Computed values

| crystal | symmetry | system | theory | remark | result |
|---|---|---|---|---|---|
| KO3Ru(10-11) surface | No. 166 | 17.9 Å film | AM05 | - | average DOS within approximately ±0.2 eV of the Fermi level 0.489 states/eV per atom |
| NbZnGa | P4/nmm | (100) surface, 3.7 Å film | r2SCAN | doubtful | average DOS within approximately ±0.2 eV of the Fermi level 0.643 states/eV per atom |
| AlCu2IrSc4(10-10) surface | No. 166 | 5.3 Å film | HISS | - | average DOS within approximately ±0.2 eV of the Fermi level 0.619 states/eV per atom |
| CuGaPt2 | No. 139 | - | PBEsol | - | average DOS within approximately ±0.2 eV of the Fermi level 0.255 states/eV per atom; ⟨v_F⟩ 9.510 10⁵ m/s; isotropic shear modulus μ (Hill approximation) 70.69 GPa; Young's modulus E in the Hill approximation 191.7 GPa; elastic tensor component C11 293.8 GPa; elastic tensor component C12 189.5 GPa |
| Mg3Sc3Y | - | (0001)-oriented slab, about 13 Å thick (on the ordered crystal's own axes), with Cd for the outermost Mg | PBEsol | - | average DOS within approximately ±0.2 eV of the Fermi level 1.649 states/eV per atom |
| Au2GaMn | No. 225 | - | PBEsol | - | average DOS within approximately ±0.2 eV of the Fermi level 0.404 states/eV per atom; ⟨v_F⟩ 7.846 10⁵ m/s; electron spin polarization in an energy window around E_F -20.88 %; elastic tensor component C11 128.5 GPa; elastic tensor component C12 134.3 GPa; elastic tensor component C44 45.26 GPa |
| SrInN | - | (100) film, about 10 Å thick (on the ordered crystal's own axes), with Li for the outermost In | HSE06 | doubtful: the run may have ended in a false, metastable or unconverged electronic or spin state | average DOS within approximately ±0.2 eV of the Fermi level 0.486 states/eV per atom |
| Sr2PtIn6 | P-3m1 | - | r2SCAN+SOC | doubtful | average DOS within approximately ±0.2 eV of the Fermi level 0.553 states/eV per atom |